Computed values

α-cristobalite SiO2(101) with 4.9 single silanols per nm², C atom (in C9H24HfN3; bonded to 2 H, N and C; one of 3 alike) of the adsorbed product of the step O-H* + Hf(NEtMe)4 → O-Hf(NEtMe)3* + HNEtMe, coverage 0.61 per nm² by HSE06 ΔSCF on r2SCAN+rVV10 geometries (remark: not checked against measurements; the product may have lower forms) → C 1s core-level shift with respect to C bound to 2 H, N and C in gaseous TEMAH -0.02 eV